First-principles data

At the r²SCAN level, wz-AlN with a cation-site Sc concentration of 27.1% ((0001) thin film under +1% biaxial strain, one quasirandom Al35Sc13N48 supercell, monodomain state) (remark: not checked against measurements) shows a piezoelectric tensor component e33 of 2.49 C m⁻², a piezoelectric tensor component e31 of -0.66 C m⁻², a piezoelectric tensor component e15 of -0.18 C m⁻² and an effective piezoelectric stress coefficient e31,f of a clamped film of -2.10 C m⁻². According to HISS, a vacancy of N in beta-Si3N4 [P63/m] (on the N site with 3 Si neighbours at a mean 1.74 Å, net spin 1 μB at charge 0 and 0 μB at charge -1, in a metastable form at charge 0) (remark: from an extrapolated curve; such barriers missed their lab check, and real ones can be far lower) has a classical barrier for electron capture at charge state 0 (configuration-coordinate diagram) of 0.95 eV. According to BEEF-vdW + harmonic transition-state theory on rescaled rev-vdW-DF2 geometries and vibrations, B ingress at the Si-terminated (111) face of CoSi2 (B areal density 2.0 nm⁻², from the energetically preferred site in the top 2.58 Å to that 2.58–5.16 Å below the surface) (remark: not checked against measurements; the thin clean slab is slightly more stable with its upper planes slid; metastable, as a structure with a displaced host atom lies over 1 eV lower) has a log₁₀ rate constant (s⁻¹) at 200 °C of 8.1, a log₁₀ rate constant (s⁻¹) at 300 °C of 9.0 and a log₁₀ rate constant (s⁻¹) at 400 °C of 9.6. At the HSE06 ΔSCF on r2SCAN geometries level, Cl on Se's site next to a vacancy of Se in 2H-WSe2 [P63/mmc] (2H polytype, at the measured lattice, charge +1, atom: Cl with 3 W at 2.43 Å, part of the defect) (remark: such values missed their lab check, which had only other elements) shows a Cl 2p core-level binding energy shift relative to substitutional Cl on the Se site in charge state +1 of 0.01 eV.